r2SCAN+rVV10 gives the reaction La-O + CH3OH → La-OCH3 + H-O of one molecule with one La-O bond in La2Si2O7 in the amorphous state (reaction product at a typical 2.51 Å bond, attacked La 7-fold coordinated by O, leaving O bound to 1 Si and 2 La at 97° and 136° to the bond) (remark: a learned potential made the glass; other bonds change too; the molecule falls apart with no barrier) a La···O separation of the attacked centre and the leaving atom of 4.32 Å, a distance between the attacked La and the O of the molecule of 2.39 Å, a distance between the O of the molecule and the transferred H of 1.41 Å and an internuclear distance r from the migrating H to the leaving-group O of 1.05 Å.
r2SCAN+rVV10 gives the reaction La-O + HCl → La-Cl + H-O of one molecule with one La-O bond in amorphous LaAlO3 (at one 2.28 Å bond picked for a low transition state, with the attacked La bonded to 6 O, and the leaving O to 3 La at angles of 103° and 114° to the bond, in the product) (remark: a learned potential made the glass; other bonds change too; the molecule falls apart with no barrier; the attacked bond doesn't fully break) a La···O separation of the attacked centre and the leaving atom of 2.49 Å, a distance between the attacked La and the Cl of the molecule of 3.07 Å, a distance between the Cl of the molecule and the transferred H of 2.64 Å and an internuclear distance r from the migrating H to the leaving-group O of 0.97 Å.